Computed values

Task: estimate the r2SCAN result for an O atom (bonded to 4 Zn; 3.59 Å from the defect) at an O vacancy holding one H (charge -1; as H on metal; the missing O was bonded to 1 In and 3 Zn; nearest metals In at 1.9 Å, Zn at 1.9 Å, Zn at 2.3 Å, Zn at 2.4 Å and Zn at 3.6 Å) in amorphous indium-zinc oxide (1:2 In:Zn) (remark: not checked against measurements; a learned potential made the glass; it may ionize in a larger cell; metals trap two of the electrons, and in HSE06 such forms are almost never as stable as charge +1; without the cell's charged background, about 0.2 eV higher per unit of positive charge; with the core hole its sign may differ).
Answer: initial-state ΔBE(O 1s) vs. the O mean in the defect-free film 0.12 eV and initial-state chemical shift of the O 1s XPS binding energy from the same atom's defect-free value 0.01 eV

Task: estimate the r2SCAN result for an O atom (bonded to 4 Zn; 3.37 Å from the defect) at interstitial H (charge -1; as a hydroxyl; nearest metals Zn at 2.5 Å, Zn at 2.5 Å, Zn at 2.5 Å, Zn at 2.6 Å and Zn at 3.1 Å) in amorphous oxide with a metal composition of In:Ga:Zn = 1:1:4 (remark: not checked against measurements; a learned potential made the glass; metals trap two of the electrons, and in HSE06 such forms are almost never as stable as charge +1; without the cell's charged background, about 0.2 eV higher per unit of positive charge; with the core hole its sign may differ).
Answer: initial-state ΔBE(O 1s) vs. the O mean in the defect-free film -0.43 eV and initial-state chemical shift of the O 1s XPS binding energy from the same atom's defect-free value 0.03 eV

Q: What does r2SCAN give for an O atom (bonded to 2 In and 1 Ga; 2.92 Å from the defect) at an O vacancy holding one H (charge -1; as H on metal; the missing O was bonded to 2 In and 1 Ga; nearest metals Ga at 1.9 Å, In at 2.0 Å, In at 2.2 Å, Zn at 3.3 Å and Zn at 3.4 Å) in low-density non-crystalline InGaZnO4 (mass density 4.75 g/cm³) (remark: not checked against measurements; a learned potential made the glass; the structure isn't a minimum in HSE06; metals trap two of the electrons, and in HSE06 such forms are almost never as stable as charge +1; without the cell's charged background, about 0.2 eV higher per unit of positive charge; with the core hole its sign may differ)?
A: The initial-state ΔBE(O 1s) vs. the O mean in the defect-free film is -0.23 eV and the initial-state chemical shift of the O 1s XPS binding energy from the same atom's defect-free value is -0.10 eV.

Q: What does r2SCAN give for an O atom (bonded to 2 In and 2 Zn; 3.37 Å from the defect) at an O vacancy holding two H (charge +2; as one H on metal and a hydroxyl; the missing O was bonded to 3 In; nearest metals In at 2.1 Å, In at 2.2 Å, In at 2.9 Å, Zn at 3.5 Å and In at 3.6 Å) in amorphous indium-zinc oxide (1:5 In:Zn) (remark: not checked against measurements; a learned potential made the glass; without the cell's charged background, about 0.2 eV higher per unit of positive charge; with the core hole its sign may differ)?
A: The initial-state ΔBE(O 1s) vs. the O mean in the defect-free film is 0.54 eV and the initial-state chemical shift of the O 1s XPS binding energy from the same atom's defect-free value is 0.20 eV.

Q: What does r2SCAN give for an O atom (bonded to 2 In and 1 Ga; 2.42 Å from the defect) at an O vacancy holding one H (charge +1; as H on metal; the missing O was bonded to 1 In and 2 Ga; nearest metals Ga at 1.9 Å, In at 2.0 Å, Ga at 2.9 Å, In at 3.1 Å and Zn at 3.3 Å) in amorphous oxide with a metal composition of In:Ga:Zn = 1:2:1 (remark: not checked against measurements; a learned potential made the glass; includes a lasting rearrangement of the glass; without the cell's charged background, about 0.2 eV higher per unit of positive charge; with the core hole its sign may differ)?
A: The initial-state ΔBE(O 1s) vs. the O mean in the defect-free film is 0.52 eV and the initial-state chemical shift of the O 1s XPS binding energy from the same atom's defect-free value is 0.05 eV.

Q: What does r2SCAN give for an O atom (bonded to 1 In, 1 Ga and 2 Zn; 2.70 Å from the defect) at interstitial H (charge -1; as H on metal; nearest metals In at 1.8 Å, In at 2.1 Å, Zn at 2.5 Å, Ga at 2.5 Å and Zn at 3.2 Å) in amorphous oxide with a metal composition of In:Ga:Zn = 4:2:3 (remark: not checked against measurements; a learned potential made the glass; usually not the lowest form at this charge; without the cell's charged background, about 0.2 eV higher per unit of positive charge; with the core hole its sign may differ)?
A: The initial-state ΔBE(O 1s) vs. the O mean in the defect-free film is 0.18 eV and the initial-state chemical shift of the O 1s XPS binding energy from the same atom's defect-free value is -0.06 eV.

Q: What does r2SCAN give for an O atom (bonded to 3 In and 1 Zn; 2.37 Å from the defect) at interstitial H (charge +1; as a hydroxyl; nearest metals In at 2.6 Å, In at 2.6 Å, In at 2.7 Å, In at 3.1 Å and In at 3.3 Å) in amorphous In-Ga-Zn oxide (In:Ga:Zn = 3:1:2) (remark: not checked against measurements; a learned potential made the glass; without the cell's charged background, about 0.2 eV higher per unit of positive charge; with the core hole its sign may differ)?
A: The initial-state ΔBE(O 1s) vs. the O mean in the defect-free film is 0.36 eV and the initial-state chemical shift of the O 1s XPS binding energy from the same atom's defect-free value is 0.08 eV.

Q: What does r2SCAN give for an O atom (bonded to 2 Ga and 1 Zn; 3.62 Å from the defect) at an O vacancy (charge +2; the missing O was bonded to 2 Ga and 2 Zn; nearest metals Ga at 2.5 Å, Zn at 2.6 Å, Zn at 3.0 Å, Ga at 3.1 Å and Zn at 3.1 Å) in amorphous Ga-Zn oxide (Ga:Zn = 1:1) (remark: not checked against measurements; a learned potential made the glass; without the cell's charged background, about 0.2 eV higher per unit of positive charge; with the core hole its sign may differ)?
A: The initial-state ΔBE(O 1s) vs. the O mean in the defect-free film is 0.82 eV and the initial-state chemical shift of the O 1s XPS binding energy from the same atom's defect-free value is 0.43 eV.

Task: estimate the r2SCAN result for an O atom (bonded to 1 In and 3 Zn; 2.77 Å from the defect) at an O vacancy holding one H (charge -1; as H on metal; the missing O was bonded to 2 In and 2 Zn; nearest metals Zn at 1.8 Å, In at 2.0 Å, In at 2.3 Å, Zn at 2.4 Å and Zn at 3.3 Å) in amorphous In-Zn oxide (In:Zn = 1:3) (remark: not checked against measurements; a learned potential made the glass; it may ionize in a larger cell; metals trap two of the electrons, and in HSE06 such forms are almost never as stable as charge +1; without the cell's charged background, about 0.2 eV higher per unit of positive charge; with the core hole its sign may differ).
Answer: initial-state ΔBE(O 1s) vs. the O mean in the defect-free film -0.35 eV and initial-state chemical shift of the O 1s XPS binding energy from the same atom's defect-free value -0.33 eV

Task: estimate the r2SCAN result for an O atom (bonded to 1 Ga and 2 Zn; 3.81 Å from the defect) at an O vacancy (charge 0; the missing O was bonded to 1 In, 1 Ga and 2 Zn; nearest metals Ga at 1.7 Å, Zn at 1.7 Å, Zn at 1.9 Å, In at 2.8 Å and Ga at 3.5 Å) in amorphous oxide with a metal composition of In:Ga:Zn = 1:3:6 (remark: not checked against measurements; a learned potential made the glass; with the core hole its sign may differ).
Answer: initial-state ΔBE(O 1s) vs. the O mean in the defect-free film 0.33 eV and initial-state chemical shift of the O 1s XPS binding energy from the same atom's defect-free value -0.01 eV

Task: estimate the r2SCAN result for an O atom (bonded to 3 In and 1 Zn; 3.33 Å from the defect) at an O vacancy (charge +2; the missing O was bonded to 2 In and 2 Zn; nearest metals Zn at 2.5 Å, Zn at 2.5 Å, In at 2.5 Å, In at 3.0 Å and Zn at 3.1 Å) in amorphous oxide with a metal composition of In:Ga:Zn = 2:1:3 (remark: not checked against measurements; a learned potential made the glass; without the cell's charged background, about 0.2 eV higher per unit of positive charge; with the core hole its sign may differ).
Answer: initial-state ΔBE(O 1s) vs. the O mean in the defect-free film -0.05 eV and initial-state chemical shift of the O 1s XPS binding energy from the same atom's defect-free value 0.08 eV

Q: What does r2SCAN give for an O atom (bonded to 1 Ga and 2 Zn; 3.67 Å from the defect) at an O vacancy (charge 0; the missing O was bonded to 2 In and 2 Zn; nearest metals Zn at 1.7 Å, Zn at 1.8 Å, In at 2.4 Å, In at 2.7 Å and Zn at 2.7 Å) in amorphous oxide with a metal composition of In:Ga:Zn = 5:1:3 (remark: not checked against measurements; a learned potential made the glass; with the core hole its sign may differ)?
A: The initial-state ΔBE(O 1s) vs. the O mean in the defect-free film is -0.65 eV and the initial-state chemical shift of the O 1s XPS binding energy from the same atom's defect-free value is -0.03 eV.